Calculated properties

orthorhombic Zn8PtRh2 (Immm, No. 71) was studied in r2SCAN, where its absorption of a small sphere in water (400 to 700 nm) equals 22 μm²/μm³ and its absorption of a small sphere in water (700 to 1350 nm) equals 5.4 μm²/μm³. La2Ir3Si (R-3m) was studied in r2SCAN, where its absorption of a small sphere in water (400 to 700 nm) equals 13 μm²/μm³ and its absorption of a small sphere in water (700 to 1350 nm) equals 4.5 μm²/μm³. Within r²SCAN+rVV10, La5PTe5 (C2/m) is found to have an absorption of a small sphere in water (400 to 700 nm) of 6.7 μm²/μm³ and an absorption of a small sphere in water (700 to 1350 nm) of 11 μm²/μm³. Within r2SCAN, orthorhombic MnTiZr (Imma, No. 74) is found to have an absorption of a small sphere in water (400 to 700 nm) of 15 μm²/μm³ and an absorption of a small sphere in water (700 to 1350 nm) of 5.2 μm²/μm³. hexagonal Ti3Se3S (P63/m, No. 176) was studied in r2SCAN, where its absorption of a small sphere in water (400 to 700 nm) equals 21 μm²/μm³ and its absorption of a small sphere in water (700 to 1350 nm) equals 10 μm²/μm³. monoclinic Sn4Ga2In5 (P2/m, No. 10) was studied in r2SCAN, where its absorption of a small sphere in water (400 to 700 nm) equals 3.6 μm²/μm³ and its absorption of a small sphere in water (700 to 1350 nm) equals 0.96 μm²/μm³. Within r2SCAN, orthorhombic RhRu5Y6 (Immm, No. 71) is found to have an absorption of a small sphere in water (400 to 700 nm) of 20 μm²/μm³ and an absorption of a small sphere in water (700 to 1350 nm) of 8.2 μm²/μm³. YNiCu (Pmma) was studied in r2SCAN, where its absorption of a small sphere in water (400 to 700 nm) equals 17 μm²/μm³ and its absorption of a small sphere in water (700 to 1350 nm) equals 5.5 μm²/μm³. Within r2SCAN, orthorhombic PtCoMnNb (Pmmm, No. 47) is found to have an absorption of a small sphere in water (400 to 700 nm) of 8.0 μm²/μm³ and an absorption of a small sphere in water (700 to 1350 nm) of 2.8 μm²/μm³. tetragonal BiZr5As2 (I4/mcm, No. 140) was studied in r2SCAN, where its absorption of a small sphere in water (400 to 700 nm) equals 16 μm²/μm³ and its absorption of a small sphere in water (700 to 1350 nm) equals 5.3 μm²/μm³. rhombohedral Ga7Ag2Ca3 (R-3m, No. 166) was studied in r2SCAN, where its absorption of a small sphere in water (400 to 700 nm) equals 16 μm²/μm³ and its absorption of a small sphere in water (700 to 1350 nm) equals 3.7 μm²/μm³. Within r2SCAN, Ca2Ni4GeSi (P-3m1) is found to have an absorption of a small sphere in water (400 to 700 nm) of 27 μm²/μm³ and an absorption of a small sphere in water (700 to 1350 nm) of 6.1 μm²/μm³. tetragonal Sn4In3MgBa2 (P-4m2, No. 115) was studied in r2SCAN, where its absorption of a small sphere in water (400 to 700 nm) equals 12 μm²/μm³ and its absorption of a small sphere in water (700 to 1350 nm) equals 5.3 μm²/μm³. Within r2SCAN, tetragonal Ir2RhScB (P4/mmm, No. 123) is found to have an absorption of a small sphere in water (400 to 700 nm) of 8.5 μm²/μm³ and an absorption of a small sphere in water (700 to 1350 nm) of 4.0 μm²/μm³. Within r2SCAN, tetragonal Ga2Au4Ca (I4/mmm, No. 139) is found to have an absorption of a small sphere in water (400 to 700 nm) of 18 μm²/μm³ and an absorption of a small sphere in water (700 to 1350 nm) of 2.7 μm²/μm³. Within r2SCAN, Ni6AgAl (P4/mmm) is found to have an absorption of a small sphere in water (400 to 700 nm) of 19 μm²/μm³ and an absorption of a small sphere in water (700 to 1350 nm) of 3.8 μm²/μm³. monoclinic AuSb2As2 (C2/m, No. 12) was studied in r²SCAN+rVV10, where its absorption of a small sphere in water (400 to 700 nm) equals 6.8 μm²/μm³ and its absorption of a small sphere in water (700 to 1350 nm) equals 1.7 μm²/μm³. orthorhombic Ag2Y2La (Cmcm, No. 63) was studied in r2SCAN, where its absorption of a small sphere in water (400 to 700 nm) equals 25 μm²/μm³ and its absorption of a small sphere in water (700 to 1350 nm) equals 7.0 μm²/μm³. Within r2SCAN, tetragonal Zn4Pt (I4/m, No. 87) is found to have an absorption of a small sphere in water (400 to 700 nm) of 15 μm²/μm³ and an absorption of a small sphere in water (700 to 1350 nm) of 3.4 μm²/μm³. hexagonal Sr3Ge5 (P-62m, No. 189) was studied in r2SCAN, where its absorption of a small sphere in water (400 to 700 nm) equals 12 μm²/μm³ and its absorption of a small sphere in water (700 to 1350 nm) equals 7.6 μm²/μm³. Within r2SCAN, La2PtAu (Pmc21) is found to have an absorption of a small sphere in water (400 to 700 nm) of 21 μm²/μm³ and an absorption of a small sphere in water (700 to 1350 nm) of 6.3 μm²/μm³. Within r²SCAN+rVV10, Nb2SiTe4 (P2/m) is found to have an absorption of a small sphere in water (400 to 700 nm) of 8.8 μm²/μm³ and an absorption of a small sphere in water (700 to 1350 nm) of 3.1 μm²/μm³. Within r2SCAN, trigonal V4Ge2CN (P-3m1, No. 164) is found to have an absorption of a small sphere in water (400 to 700 nm) of 16 μm²/μm³ and an absorption of a small sphere in water (700 to 1350 nm) of 5.2 μm²/μm³. Ca2Ga6Al (P-3m1) was studied in r2SCAN, where its absorption of a small sphere in water (400 to 700 nm) equals 10 μm²/μm³ and its absorption of a small sphere in water (700 to 1350 nm) equals 3.1 μm²/μm³.